* Cu3Au-type HfRh$_3$: r²SCAN with spin–orbit coupling (remark: not checked against measurements) electron-phonon coupling strength λ 0.379, λ$_{tr}$ 0.375, ω$_{ln}$ (log-averaged phonon frequency) 17.7 meV
* an isolated pair of neutral Zn and As atoms, lowest electronic state found, relative to the separate atoms: scalar-relativistic ωB97M-V (remark: not checked against measurements) interatomic potential energy U(r) at r = 0.25 Å 10094.6 eV, interatomic potential energy U(r) at r = 0.3 Å 6663.9 eV, interatomic potential energy U(r) at r = 0.35 Å 4402.1 eV, interatomic potential energy U(r) at r = 0.4 Å 3006.3 eV, interatomic potential energy U(r) at r = 0.45 Å 2140.9 eV, interatomic potential energy U(r) at r = 0.5 Å 1567.0 eV
* gaseous ScCl2(SH), name: dichloro(sulfanyl)scandium: PBE0-D3(BJ)//ωB97X-D3(BJ) (remark: not checked against measurements) vertical IP 10.19 eV, AIE 9.52 eV, vertical electron affinity 1.48 eV, EA (adiabatic) 1.71 eV, negative-ion vertical detachment energy 1.96 eV
* reaction Rh(EtCp)(cod)* → Rh(cyclo[CH2CH2CHCHCH2CHCHCH])(EtCp)* + H* on Rh(211), cod: 1,5-cyclooctadiene: optB88-vdW//rev-vdW-DF2 (remark: the same calculation in rev-vdW-DF2 missed its lab check; the barrier may be far too high, as the path may not begin at the reactant's lowest pose) activation energy (E$_a$) relative to the adsorbed reactant state 0.83 eV, E$_a$,app (from the gas-phase reactant) -2.34 eV
* single Cu adatom on graphene under 3% of biaxial tension: r²SCAN+rVV10 (remark: this method missed its lab check on barriers) minimum activation energy for surface diffusion by hopping 0.011 eV
* the reaction HCOOH* + O* → HCOO* + OH* on Ru(10-11): rev-vdW-DF2 (remark: not checked against measurements) reaction energy with each species adsorbed separately -0.45 eV
* hexagonal La2O3 (space group P-3m1), N on O's site next to a vacancy of O, charge -1, on the O site with 6 La at 2.73 Å and the O site with 4 La at 2.37 to 2.45 Å, atom: N with 4 La at 2.33 to 2.39 Å and 3 O at 2.97 Å, part of the defect: PBEsol ΔSCF on r²SCAN geometries (remark: such values missed their lab check) N 1s core-level binding energy shift relative to substitutional N on the O site in charge state -1 -0.04 eV
* 2×1-reconstructed Si(100) slab with both atoms of every dimer singly Cl-terminated, C atom (in CF2; bonded to 2 F, and to 2 Si of the surface) of reacted CF2 (inserted into a surface Si-Si bond), θ = 0.85 nm⁻²: PBEsol ΔSCF on r²SCAN+rVV10 geometries (remark: other products may be lower) C 1s core-electron binding energy (CEBE) from the adsorbate-free substrate's vacuum level on a scale anchored to one measured line 292.87 eV